crystal	space group	theory	specific heat capacity at 300 K [J/(g K)]
ZnBe3Te4	P-43m	r²SCAN	0.292
rhombohedral MgCdTe$_2$	R3m	r2SCAN+rVV10	0.244